Computed values

Ba8RhPd2 [C2/m, No. 12] / r2SCAN+rVV10 / Bader partial charge averaged over Ba sites 0.63 e / Bader partial charge averaged over Rh sites -1.84 e / Bader partial charge averaged over Pd sites -1.60 e
CrRh6Al5 [Immm, No. 71] / r2SCAN / Bader partial charge averaged over Cr sites 0.93 e / Bader partial charge averaged over Rh sites -1.86 e / Bader partial charge averaged over Al sites 2.05 e
SrTcF6 [R-3m] / r2SCAN / Bader partial charge averaged over Sr sites 1.79 e / Bader partial charge averaged over Tc sites 2.41 e / Bader partial charge averaged over F sites -0.70 e
ScZrZn17 [R3m] / r2SCAN / Bader partial charge averaged over Sc sites 1.53 e / Bader partial charge averaged over Zr sites 1.45 e / Bader partial charge averaged over Zn sites -0.17 e
1T-ZrS2 / r2SCAN+rVV10 / Bader partial charge averaged over Zr sites 2.19 e / Bader partial charge averaged over S sites -1.10 e
Sc6Pt5Ga [P2/m, No. 10] / r2SCAN / Bader partial charge averaged over Sc sites 1.65 e / Bader partial charge averaged over Pt sites -1.83 e / Bader partial charge averaged over Ga sites -0.74 e
Ca2Rh5Si4 [Fmmm] / r2SCAN / Bader partial charge averaged over Ca sites 1.45 e / Bader partial charge averaged over Rh sites -1.11 e / Bader partial charge averaged over Si sites 0.66 e
Pd7In2Ga2 [P-1, No. 2] / r2SCAN / Bader partial charge averaged over Pd sites -0.39 e / Bader partial charge averaged over In sites 0.75 e / Bader partial charge averaged over Ga sites 0.63 e